First-principles data

| compound | symmetry | case | theory | remark | result |
|---|---|---|---|---|---|
| SiBr<sub>4</sub>(ads) → SiBr<sub>3</sub>(ads) + Br(ads) on the Mo(111) surface | - | - | harmonic transition-state theory on r²SCAN+rVV10//rev-vdW-DF2 | the same calculation in rev-vdW-DF2 missed its lab check on barriers; it probably has a faster way to split; no saddle, as the path falls straight to the products; a reactant or product has no intact minimum; further bonds break past the saddle | log10 of the backward rate constant in s⁻¹ (300 °C, per site at unit coverages) 5.8 |
| wurtzite GaN | P6<sub>3</sub>mc, #186 | complex of a boron atom occupying a gallium lattice site and a fluorine atom occupying a nitrogen lattice site, energetically preferred configuration in each charge state | r2SCAN | its two charges lie on unlike sites or axes; not checked against measurements | transition level above valence band (+2/0) 2.15 eV; pressure coefficient of the transition level's height above the valence band (+2/0) -11 meV/GPa; pressure coefficient of the transition level's depth below the conduction band (+2/0) 46 meV/GPa |